Computed values

We ran B2GP-PLYP-D3(BJ)//ωB97X-D3(BJ) on gaseous WCl5(OH) (name: pentachloro(hydroxo)tungsten) (remark: not checked against measurements) and found that its IP_vert is 10.91 eV, its adiabatic IE is 9.86 eV, its vertical first electron affinity is 3.48 eV, its AEA is 3.75 eV and its negative-ion vertical detachment energy is 3.88 eV.

We ran PBE0-D3(BJ)//ωB97X-D3(BJ) on gaseous MoO(OEt) (name: ethoxooxomolybdenum) (remark: not checked against measurements) and found that its IP_vert is 7.74 eV, its adiabatic IE is 7.60 eV, its vertical first electron affinity is 0.72 eV, its AEA is 0.79 eV and its negative-ion vertical detachment energy is 0.81 eV.

When gaseous InEt2Cl (name: chlorodiethylindium) is calculated with B2GP-PLYP-D3(BJ)//ωB97X-D3(BJ) (remark: not checked against measurements), the IP_vert is 9.05 eV, the adiabatic IE is 8.27 eV, the AEA is 0.82 eV and the negative-ion vertical detachment energy is 1.71 eV.

When gaseous Sc(SiH3)3 (name: tris(silyl)scandium) is calculated with ωB97M-V//ωB97X-D3(BJ) (remark: not checked against measurements), the IP_vert is 8.66 eV, the adiabatic ionisation energy to the rearranged cation is 6.14 eV, the vertical first electron affinity is 1.90 eV, the AEA is 2.26 eV and the negative-ion vertical detachment energy is 2.49 eV.

We ran PBE0-D3(BJ)//ωB97X-D3(BJ) on gaseous Sc(vinyl)Cl2 (name: dichloro(vinyl)scandium) (remark: not checked against measurements) and found that its IP_vert is 10.10 eV, its adiabatic ionisation energy to the rearranged cation is 8.93 eV, its vertical first electron affinity is 0.89 eV, its adiabatic electron affinity (AEA) for forming the rearranged anion is 1.26 eV and its vertical detachment energy of the rearranged anion is 1.66 eV.

When gaseous Ru(CO)4(PMe3) (name: tetracarbonyl(trimethylphosphine)ruthenium) is calculated with B2GP-PLYP-D3(BJ)//ωB97X-D3(BJ) (remark: not checked against measurements), the IP_vert is 7.94 eV and the adiabatic IE is 7.00 eV.

When gaseous V(iPr)Cl3 (name: trichloro(isopropyl)vanadium) is calculated with r2SCAN-D4//ωB97X-D3(BJ) (remark: not checked against measurements), the IP_vert is 8.12 eV, the adiabatic ionisation energy to the rearranged cation is 8.53 eV, the vertical first electron affinity is 2.34 eV, the AEA is 2.83 eV and the negative-ion vertical detachment energy is 3.19 eV.

We ran PBE0-D3(BJ)//ωB97X-D3(BJ) on gaseous Bi(OH)3 (name: trihydroxobismuth) (remark: not checked against measurements) and found that its IP_vert is 10.24 eV, its adiabatic IE is 9.78 eV, its AEA is 0.60 eV and its negative-ion vertical detachment energy is 2.20 eV.